DFT results

Formula & Space group & Case & Method & Remark & Step-step repulsion coefficient A (in an energy per length of A/w² for terraces of width w) [meV Å] \\
\hline
titanium nitride (TiN) & Fm$\bar{3}$m, #225 & open step (edge ∥ [11$\bar{2}$]) on the (111) surface (Ti termination), no reconstruction, monolayer-high & LDA on rescaled PBEsol geometries & not checked against measurements; the unreconstructed terrace may be unstable against steps; fitted to a few narrow terraces & 635 \\